rev-vdW-DF2//r²SCAN+rVV10 run on bare Mo(110), reaction AlEt3 → AlEt2* + Et* (AlEt3 = triethylaluminium) at a full inhibitor layer of (dimethylamino)trimethylsilane (bound by SiMe3(NMe2) → SiC5H14N* + ½ H2; 2.0 per nm²), less one molecule per cell,, 1.54 nm² cell (remark: not checked against measurements) finished: apparent barrier (transition state vs. separated reactants) = -1.99 eV, activation energy from the adsorbed state = 0.27 eV, shift of the transition-state energy by the inhibitor, inhibited less uninhibited surface, each at its best site = 0.17 eV, ΔE_rxn (separated reactants → adsorbed products) = -2.63 eV
HSE06 on r²SCAN geometries run on amorphous In-Zn-O with In:Zn = 5:1, O atom (bonded to 3 In; 2.97 Å from the defect) at interstitial H (charge -1; as H on metal; nearest metals In at 1.9 Å, In at 2.0 Å, In at 2.7 Å, In at 2.9 Å and In at 3.4 Å) (remark: such values missed their lab check; a learned potential made the glass; usually not the lowest form at this charge; includes a lasting rearrangement of the glass) finished: C_Q (e²qQ/h) of ¹⁷O = 4.84 MHz